Simulation summary

Formula, System, Functional, Remark, "Segregation energy at the most stable site, relative to a substitutional site in bulk Mo (negative = favorable segregation) [eV]"
Sb at the Σ5 (001) twist grain boundary in bcc Mo, one solute atom per 0.99 nm², RPBE, the same calculation in r2SCAN missed its lab check, -0.78